DFT results

When thermal (plasma-free) ALD of Rh on Rh(111), RhH(CO)4 + H2O chemistry (doses: 10 Pa for 2 s then 100 Pa for 10 s, with 5 s purges) is calculated with a mean-field microkinetic model on r2SCAN+rVV10//rev-vdW-DF2 (worse than guessing on published processes) (remark: this model missed its lab check; the model has no sink for the precursor's carbon, so any that stays limits growth; the slab's lower magnetic state isn't used; self-limited growth; growth that counts as self-limited may still rise with the dose), the net growth per cycle (GPC) of Rh at 100 °C is 3.1 atoms/nm².